We ran DFT-r2SCAN on the (110) surface plane of Cl4 Th1 (space group #88) (slab thickness = 9.1 Å) and found that its ionization potential is 8.6 eV. When a neutral Hf vacancy in a sheet of HfSeHBr (36-atom cell) is calculated with EV93 (remark: doubtful), the ionization potential is 5.8 eV. We ran EV93 on the (100) surface plane of Pt1 S1 Si1 (space group #29) (slab thickness = 5.8 Å) and found that its ionization potential is 5.4 eV. We ran WC on the (10-11) surface plane of Br3 In1 Sn1 (space group #148) (slab thickness = 12.8 Å) and found that its ionization potential is 5.1 eV. When Zn_Al (6-fold site) in a sheet of Al2 S3 (sublattice concentration 1/8) is calculated with DFT-HSE06 (remark: doubtful), the ionization potential is 6.8 eV. We ran BEEF-vdW on the (110) surface plane of Cr1 Cs4 Te4 (space group #121) (slab thickness = 10.6 Å) and found that its ionization potential is 3.7 eV. When a nanosheet of Br6 Cd1 V2 (space group #12) (2L) is calculated with HSE06+D3 (remark: not the ground state), the ionization potential is 6.5 eV. When the (11-20) surface plane of Ba1 Cl1 N1 Sr1 (space group #160) (slab thickness = 3.9 Å) is calculated with DFT-PBEsol, the ionization potential is 2.5 eV. We ran DFT-PBEsol on the (010) surface plane of Ag2 Ge1 S1 Te2 (space group #36) (slab thickness = 10.9 Å) and found that its ionization potential is 5.0 eV. When the (11-20) surface of ZnAlPS (space group R3m) (13.4 Å film) is calculated with DFT-HSE06, the ionization potential is 6.3 eV. We ran HISS+SOC on Sn substituting for Zr in a sheet of ZrPtSSe3 (1 in 6) (remark: doubtful) and found that its ionization potential is 6.2 eV. We ran DFT-PBEsol on the (001) surface of LiTlHgTe2 (space group C2/m) (9.1 Å film) and found that its ionization potential is 4.8 eV.